HSE06 run on a-InGaZnO_x (In:Ga:Zn = 2:3:1) (remark: a learned potential made the glass) finished: In contribution to the CBM = 23 %, Ga contribution to the CBM = 18 %, Zn contribution to the CBM = 7 %, O contribution to the CBM = 52 %
HSE06 run on a-InGaZnO_x (In:Ga:Zn = 10:1:1) (remark: a learned potential made the glass) finished: In contribution to the CBM = 42 %, Ga contribution to the CBM = 2 %, Zn contribution to the CBM = 3 %, O contribution to the CBM = 52 %
HSE06 run on amorphous In-Ga-Zn oxide (In:Ga:Zn = 1:1:2) (remark: a learned potential made the glass) finished: In contribution to the CBM = 18 %, Ga contribution to the CBM = 9 %, Zn contribution to the CBM = 23 %, O contribution to the CBM = 50 %